Calculations on monoclinic Mg4NiO5 (space group #12) (magnetic configuration: parallel) with DD-RSH-CAM yield a calculated band gap of 7.23 eV.
With TM, we obtain for cubic VGa12 (space group #204) a calculated band gap of 0.00 eV.
Calculations on orthorhombic WTi2IrO8 (space group #35) (uniaxial strain ε = -0.75% along [001]) with r²SCAN yield a calculated band gap of 0.00 eV.
Calculations on Tl2SnF2Cl4 (space group C2/m) (-2% biaxial strain in the (001) plane) with HSE06 yield a calculated band gap of 3.87 eV.
Calculations on GeSc2Te4 (space group I-4m2) with WC yield a calculated band gap of 0.20 eV.
Calculations on rhombohedral Bi2Ge3S3Te3 (space group #160) with r2SCAN+rVV10 yield a calculated band gap of 0.00 eV.
With GGA-PBEsol, we obtain for orthorhombic Ti3Nb3Ge4 (space group #38) ((001) plane strained biaxially by +2%, remaining dimensions unchanged) a calculated band gap of 0.00 eV.
With vdW-DF-C09, we obtain for monoclinic HfTiVSe6 (space group #8) (uniaxial strain ε = +3% along [010]) a calculated band gap of 0.00 eV.
Calculations on orthorhombic Co6GaAl5 (space group #65) ((001) biaxial strain, ε = +0.5%) with optPBE-vdW yield a calculated band gap of 0.00 eV.
Calculations on cubic VRh3 (space group #221) ((111) biaxial strain, ε = +1.6%) with TPSS yield a calculated band gap of 0.00 eV.
Calculations on orthorhombic Cu2CdSiTe4 (space group #40) (+6.75% shear, axes [100] and [010]) with r²SCAN yield a calculated band gap of 0.50 eV.
With LDA, we obtain for orthorhombic Sr2CdPBi (space group #36) a calculated band gap of 0.18 eV.
With HSE06+D3, we obtain for C4H10Cl2N10Zn (space group C2/c) (+2.4% biaxial strain in the (001) plane) a calculated band gap of 5.73 eV.
Calculations on orthorhombic Sr2PbSb2 (space group #36) with HSEsol yield a calculated band gap of 0.57 eV.
With MS-PBEl, we obtain for trigonal CoNiCl6 (space group #162) (uniaxial strain ε = +3% along [0001]) a calculated band gap of 0.00 eV.
Calculations on orthorhombic TiNiPt2AlGa (space group #25) (ordered Pmm2 structure with 100% unlike-atom pairs) with GGA-PBEsol yield a calculated band gap of 0.00 eV.